Computed values

| compound | space group | case | functional | result |
|---|---|---|---|---|
| Lu2Ni2Al | Immm, No. 71 | - | DFT (PBEsol) | DOS within ~0.2 eV of EF 0.648 states/eV per atom |
| Ru2CoAl3 | P4/mmm, No. 123 | - | MS2 | DOS within ~0.2 eV of EF 0.602 states/eV per atom |
| TaTi5Rh2 | P-4m2 | - | r2SCAN+SOC | DOS within ~0.2 eV of EF 1.218 states/eV per atom |
| CdAu2Al | P4/mmm | - | DFT-LDA | DOS within ~0.2 eV of EF 0.224 states/eV per atom; avg. Fermi velocity vF 11.89 10⁵ m/s |
| Ca2PtAu3 | R-3m, No. 166 | - | DFT-LDA | DOS within ~0.2 eV of EF 0.448 states/eV per atom |
| MgCuGa | I4mm, No. 107 | lattice parameters set to MgPdGa values | SCAN | DOS within ~0.2 eV of EF 0.329 states/eV per atom; avg. Fermi velocity vF 9.555 10⁵ m/s |
| CuAlGe | F-43m, No. 216 | - | r2SCAN meta-GGA | DOS within ~0.2 eV of EF 0.173 states/eV per atom; avg. Fermi velocity vF 7.430 10⁵ m/s |
| WC-type NbN | P-6m2 | at 7.5 GPa | r2SCAN+rVV10 | DOS within ~0.2 eV of EF 0.092 states/eV per atom |